Calculated properties

wurtzite ZnO [P63mc], Sn on Zn's site, charge +2, no free-carrier scattering, 1e20 defects/cm³, averaged over directions
functional: r²SCAN + T-matrix and Boltzmann transport
remark: this method missed its lab check on dopants that give free carriers; the defect's scattering is probably a little low; the change in the bonds probably reaches beyond the atoms calculated
lattice thermal conductivity at 300 K (free paths limited by boundaries to 20 nm): 9.13 W/(m K)
lattice thermal conductivity at 300 K (free paths limited by boundaries to 100 nm): 16.2 W/(m K)
lattice thermal conductivity at 300 K (free paths limited by boundaries to 1000 nm): 24.5 W/(m K)